Simulation summary

Q: What does AM05 give for LuScTi₂O₇ (C2)?
A: The alloy formation enthalpy from the C2/m parent compounds Lu₂Ti₂O₇ and Sc₂Ti₂O₇ is 2.501 meV/atom.